Q: What does PBE give for GaSb (gallium(III) antimonide) (-1% uniaxial strain along [001])?
A: The volume is 30 Å³/atom.